Crystal & Symmetry & Case & Method & Remark & Result & measured \\
\hline
NaCl-type mercuric oxide & - & initially in the B1 phase & PBEsol & - & optical reflectance for 589 nm light 30.54 %; index of refraction n for 589 nm light 2.907; 589 nm extinction coefficient 1.215; 193 nm extinction coefficient 1.566 & HgO (yellow, Pnma): refractive index 2.37 \\
tetragonal SrMnPb & No. 129 & keeping the SrMnGe lattice & r²SCAN & - & magnetization M 1.2 Bohr magnetons per atom & - \\
trigonal Mg$_2$PbCl$_6$ & No. 162 & - & mTASK & - & calculated band gap E$_g$ 6.2 eV & - \\
trigonal W$_2$Mo$_2$SeTe$_7$ & No. 156 & - & evGW0@PBEsol & - & calculated band gap E$_g$ 0.8 eV & - \\
CoMo2Si2 & C2/m & - & r2SCAN+rVV10 & - & N(E) within ~0.2 eV of E$_F$ 0.630 states/eV per atom & - \\
tetragonal barium titanium selenide & No. 140 & - & MS-PBEl & doubtful: it includes the strain energy of another functional's geometry & formation enthalpy -1.5 eV per atom & - \\
hexagonal YNiIn & No. 189 & (10$\bar{1}$0) in-plane biaxial strain of +2% & SevenNet-l3i5 (machine-learned potential) & - & average volume per atom 21 Å³ per atom & - \\
Co2PtCu & P4mm & - & PBEsol & - & lowest ω$_{opt}$(Γ) (< 0 if imaginary) 114.9 cm⁻¹ & - \\
Au2CdPbS3Te & Cm & - & r²SCAN & - & average volume per atom 27 Å³ per atom & - \\
trigonal TiNb$_3$Co$_8$ & No. 156 & - & PET-OMat-S (machine-learned potential) & without LO-TO splitting & maximum zone-center phonon frequency (no LO-TO splitting) 358 cm⁻¹ & - \\
trigonal Hf$_2$Nb$_3$N$_4$ & No. 164 & - & WC & - & N(E) within ~0.2 eV of E$_F$ 0.333 states/eV per atom & - \\
Ag2HfSO6 & R3 & - & r²SCAN & - & hole eff. mass (directional harmonic avg.) 1.663 m_e; 50th-percentile optical transition energy 8.373 eV & - \\